First-principles data

La12SnGe5 [Immm] by r²SCAN -> mean atoms-in-molecules (AIM) basin volume for La 29.9 Å^3, mean atoms-in-molecules (AIM) basin volume for Sn 47.0 Å^3, mean atoms-in-molecules (AIM) basin volume for Ge 31.3 Å^3